DFT results

Calculations on HfTiMo2N2 (Pm) (+6.75% shear strain between [001] and [010]) with DFT (LDA) yield an electronic DOS in a window of about ±0.2 eV centered on the Fermi energy of 0.451 states/eV per atom, an E(ε) − E(0) of 29.79 meV atom⁻¹ and a τ_shear of 11.35 GPa.